When the gas-phase reaction YCp2(NHMe) → YCp2 + NHMe is calculated with a collision-limit estimate on ωB97M(2)//PBE0-D3(BJ) (remark: not checked against measurements), the common logarithm of an upper bound on the high-pressure-limit rate constant in s⁻¹ at 200 °C is -22.9, the common logarithm of an upper bound on the high-pressure-limit rate constant in s⁻¹ at 300 °C is -15.5 and the common logarithm of an upper bound on the high-pressure-limit rate constant in s⁻¹ at 400 °C is -10.3.

We ran a collision-limit estimate on ωB97M(2)//PBE0-D3(BJ) on the gas-phase reaction [Cu(Me-amd)]2 → 2 Cu(Me-amd) (Me-amd: N,N'-dimethylacetamidinato) (remark: not checked against measurements) and found that its common logarithm of an upper bound on the high-pressure-limit rate constant in s⁻¹ at 200 °C is -27.8, its common logarithm of an upper bound on the high-pressure-limit rate constant in s⁻¹ at 300 °C is -19.2 and its common logarithm of an upper bound on the high-pressure-limit rate constant in s⁻¹ at 400 °C is -13.2.

We ran a collision-limit estimate on ωB97M-V//PBE0-D3(BJ) on the gas-phase reaction ZnMe(OPh) → ZnMe + OPh (remark: not checked against measurements) and found that its common logarithm of an upper bound on the high-pressure-limit rate constant in s⁻¹ at 200 °C is -16.1, its common logarithm of an upper bound on the high-pressure-limit rate constant in s⁻¹ at 300 °C is -10.1 and its common logarithm of an upper bound on the high-pressure-limit rate constant in s⁻¹ at 400 °C is -5.9.

We ran a collision-limit estimate on r2SCAN-D4//PBE0-D3(BJ) on the gas-phase reaction GeCl3(OMe) → GeCl3 + OMe (remark: not checked against measurements) and found that its common logarithm of an upper bound on the high-pressure-limit rate constant in s⁻¹ at 200 °C is -17.1, its common logarithm of an upper bound on the high-pressure-limit rate constant in s⁻¹ at 300 °C is -10.8 and its common logarithm of an upper bound on the high-pressure-limit rate constant in s⁻¹ at 400 °C is -6.4.